DFT results

When SnGeO2Te2 (Cmmm, orthorhombic) is calculated with SevenNet-0 (machine-learned potential), the E_f is -0.61 eV atom⁻¹.
When ZrSiGe2 (R3m, rhombohedral) is calculated with PBE, the E_f is 0.25 eV atom⁻¹.